formula  symmetry  case  theory  remark  result
Cl at the coincidence interface of Ir(111) with N-terminated WC-type TaN(0001)  -  one solute atom per 1.02 nm², matched at 16:13 surface cells, rotated by 13.9°, TaN strained by 2.7% and 2.7%  RPBE  not checked against measurements; an idealized interface, with no sites tried inside the TaN  E_seg,min (from a bulk Ir substitutional site, negative if bound) -3.78 eV
Rh  Fm-3m  brittle cleavage along a (111) sheet of Hf solutes occupying Rh lattice sites, Hf coverage 4.0 atoms nm⁻² or 1 per 4 primitive 1×1 cells, no net cell charge, cleavage through a 2.19 Å interlayer gap  r2SCAN+rVV10 on r2SCAN geometries  the same calculation in r2SCAN missed its lab check; r2SCAN probably overstates the clean faces' magnetism  segregation energy per Hf atom from the bulk to the relaxed fracture surface (negative for an embrittler) 0.06 eV; relative change in relaxed W_sep vs. the pure crystal 0.7 %